Calculated properties

formula	system	method	remark	log₁₀ of the first-order rate constant for reaction from the adsorbed state, in s⁻¹, at 100 °C	log₁₀ of the first-order rate constant for reaction from the adsorbed state, in s⁻¹, at 200 °C	log₁₀ of the first-order rate constant for reaction from the adsorbed state, in s⁻¹, at 300 °C	log₁₀ of the first-order rate constant for reaction from the adsorbed state, in s⁻¹, at 400 °C
α-cristobalite SiO2(101) with 4.9 single silanols per nm²	reaction O-SbCl2* + Te(SiMe3)2 → O-SbCl(Te(SiMe3))* + SiMe3Cl (ligand swap with a co-reactant; following O-H* + SbCl3 → O-SbCl2* + HCl; the grafted Sb is bonded to one O of the surface), 1.63 nm² cell	transition-state theory on HSE06-D3(BJ)//r²SCAN+rVV10	not checked against measurements	-0.2	2.3	3.9	5.0